Computed values

Q: What does LDA give for cadmium mercury sulfide (CdHgS₂) (P-4m2)?
A: The volume is 24.6 Å³/atom.